DFT results

| Formula | Symmetry | System | Functional | Remark | Result |
|---|---|---|---|---|---|
| trigonal Al<sub>8</sub>N<sub>5</sub>P<sub>3</sub> | P3m1, trigonal | aluminum-site lead (site 5 of 8), Pb doping level: 12.5% | PBE | doubtful | electronic density of states near the Fermi level (within about 0.4 eV) 0.178 states/eV per atom |
| Cr3Si | Pm-3n | - | PBE | - | electronic density of states near the Fermi level (within about 0.4 eV) 0.711 states/eV per atom |
| HfTa3C4 | Pm-3m | P substituting for C (next to 2 Hf and 4 Ta), 1 in 16 | r2SCAN | - | electronic density of states near the Fermi level (within about 0.4 eV) 0.299 states/eV per atom |
| orthorhombic AlCuO<sub>4</sub>Sn | Imma, orthorhombic | oxygen-site nitrogen (2-fold site), N doping level: 12.5% | PBEsol | - | electronic density of states near the Fermi level (within about 0.4 eV) 0.229 states/eV per atom; spin polarization near the Fermi level -50.48 %; total magnetic moment per cell 1.046 μB; largest local spin magnetic moment μ<sub>spin</sub> 0.328 μB |
| ε-OTi | - | titanium-site lead (6-fold site), Pb doping level: 11.1% | r2SCAN+SOC | - | electronic density of states near the Fermi level (within about 0.4 eV) 0.205 states/eV per atom |
| rhombohedral CN<sub>3</sub>NbTi<sub>3</sub> | R3m, rhombohedral | neutral titanium monovacancy (site 3 of 3), 32-atom simulation cell | r2SCAN | - | electronic density of states near the Fermi level (within about 0.4 eV) 0.328 states/eV per atom |
| tetragonal Si<sub>2</sub>W | I4/mmm, tetragonal | - | r2SCAN | - | electronic density of states near the Fermi level (within about 0.4 eV) 0.103 states/eV per atom |
| tetragonal Al<sub>8</sub>LaY<sub>3</sub> | P-4m2, tetragonal | - | PBE | - | electronic density of states near the Fermi level (within about 0.4 eV) 0.538 states/eV per atom; mixing enthalpy with respect to Fd-3m YAl<sub>2</sub> and Fd-3m LaAl<sub>2</sub> 13.48 meV/atom |
| Hf2TiN3 | Immm | Ta substituting for Hf, 25% Ta | vdW-DF-cx | - | electronic density of states near the Fermi level (within about 0.4 eV) 0.381 states/eV per atom |
| tetragonal Co<sub>2</sub>O<sub>5</sub>Sr<sub>2</sub> | P4/mmm, tetragonal | oxygen-site nitrogen (site 2 of 2), N doping level: 20% | PBEsol | doubtful | electronic density of states near the Fermi level (within about 0.4 eV) 0.618 states/eV per atom; spin polarization near the Fermi level -54.64 % |
| hexagonal HfN<sub>2</sub>Zr | P-6m2, hexagonal | nitrogen-site phosphorus, substituted fraction x = 1/18 | vdW-DF | - | electronic density of states near the Fermi level (within about 0.4 eV) 0.248 states/eV per atom |
| spinel Cr<sub>2</sub>FeO<sub>4</sub> | - | neutral chromium monovacancy, 28-atom simulation cell | revPBE | - | electronic density of states near the Fermi level (within about 0.4 eV) 0.238 states/eV per atom; spin polarization near the Fermi level 99.99 %; total magnetic moment per cell 2 μB; largest local spin magnetic moment μ<sub>spin</sub> 3.644 μB |
| Ir2PtNiSi4 | Pm | - | PBE | - | electronic density of states near the Fermi level (within about 0.4 eV) 0.247 states/eV per atom |
| rhombohedral CNTi<sub>2</sub> | R-3m, rhombohedral | neutral interstitial hydrogen, 28-atom simulation cell | PBE | - | electronic density of states near the Fermi level (within about 0.4 eV) 0.322 states/eV per atom |
| NiSbS | P213 | - | PBEsol | - | electronic density of states near the Fermi level (within about 0.4 eV) 0.455 states/eV per atom |
| Na5C3N6 | Im-3m | - | r2SCAN | doubtful | electronic density of states near the Fermi level (within about 0.4 eV) 0.361 states/eV per atom |
| orthorhombic HfSi<sub>4</sub>Ti | F222, orthorhombic | silicon-site bismuth (14-fold site), substituted fraction x = 1/24 | r2SCAN | - | electronic density of states near the Fermi level (within about 0.4 eV) 0.300 states/eV per atom |
| rhombohedral GeSn | R-3m, rhombohedral | germanium-site phosphorus, P doping level: 25% | PBEsol | - | electronic density of states near the Fermi level (within about 0.4 eV) 0.214 states/eV per atom |
| tetragonal Ge<sub>2</sub>LaPd<sub>2</sub> | I4/mmm, tetragonal | neutral interstitial oxygen, 25-atom simulation cell | r2SCAN+D3(BJ) | - | electronic density of states near the Fermi level (within about 0.4 eV) 0.477 states/eV per atom |
| Ba3Al2Si2 | Immm | neutral Al vacancy, 35-atom cell | PBE | - | electronic density of states near the Fermi level (within about 0.4 eV) 0.545 states/eV per atom |
| rhombohedral HfN<sub>4</sub>Ti<sub>3</sub> | R-3m, rhombohedral | - | PBE | - | electronic density of states near the Fermi level (within about 0.4 eV) 0.404 states/eV per atom |
| orthorhombic B<sub>2</sub>Co<sub>3</sub>Ni | Cmmm, orthorhombic | - | PBEsol | - | electronic density of states near the Fermi level (within about 0.4 eV) 0.980 states/eV per atom; spin polarization near the Fermi level -42.34 %; largest local spin magnetic moment μ<sub>spin</sub> 0.982 μB |
| Nb<sub>2</sub>PdS<sub>6</sub> | - | free-standing 2D crystal | r2SCAN | - | electronic density of states near the Fermi level (within about 0.4 eV) 0.133 states/eV per atom |
| tetragonal MnPtSb | P4<sub>2</sub>/mmc, tetragonal | manganese-site copper, Cu doping level: 25% | r2SCAN+rVV10 | - | electronic density of states near the Fermi level (within about 0.4 eV) 0.383 states/eV per atom; spin polarization near the Fermi level -6.17 %; total magnetic moment per cell 13.74 μB; largest local spin magnetic moment μ<sub>spin</sub> 4.217 μB |
| trigonal Al<sub>2</sub>C<sub>4</sub>Ta<sub>3</sub>Ti<sub>3</sub> | P-3m1, trigonal | aluminum-site gallium, Ga doping level: 25% | LAK | - | electronic density of states near the Fermi level (within about 0.4 eV) 0.265 states/eV per atom |
| BaSrFe4P3Br3 | Amm2 | - | PBEsol | - | electronic density of states near the Fermi level (within about 0.4 eV) 0.652 states/eV per atom; spin polarization near the Fermi level -25.78 %; largest local spin magnetic moment μ<sub>spin</sub> 2.327 μB; mixing enthalpy with respect to Amm2 Ba<sub>2</sub>Fe<sub>4</sub>P<sub>3</sub>Br<sub>3</sub> and Amm2 Sr<sub>2</sub>Fe<sub>4</sub>P<sub>3</sub>Br<sub>3</sub> -13.52 meV/atom |
| cubic AlGaMo<sub>6</sub> | Pm-3, cubic | neutral aluminum on the gallium site, 32-atom simulation cell | PBE | - | electronic density of states near the Fermi level (within about 0.4 eV) 0.435 states/eV per atom |
| hexagonal C<sub>2</sub>CrMo | P6<sub>3</sub>/mmc, hexagonal | - | r2SCAN | - | electronic density of states near the Fermi level (within about 0.4 eV) 0.360 states/eV per atom |
| rhombohedral C<sub>4</sub>CrTi<sub>2</sub>W | R-3m, rhombohedral | - | PBEsol | - | electronic density of states near the Fermi level (within about 0.4 eV) 0.490 states/eV per atom |
| trigonal C<sub>2</sub>GeSi<sub>2</sub>Sn | P3m1, trigonal | germanium-site gallium, Ga doping level: 25% | r2SCAN | - | electronic density of states near the Fermi level (within about 0.4 eV) 0.100 states/eV per atom |
| tetragonal MoTe<sub>8</sub>Zr | P422, tetragonal | neutral molybdenum monovacancy, 40-atom simulation cell | PBE | - | electronic density of states near the Fermi level (within about 0.4 eV) 0.427 states/eV per atom |
| tetragonal BaCd<sub>11</sub> | I4<sub>1</sub>/amd, tetragonal | - | r2SCAN | doubtful: the average over energy may be far from the value at the Fermi level itself, and can even change the other way | electronic density of states near the Fermi level (within about 0.4 eV) 0.260 states/eV per atom |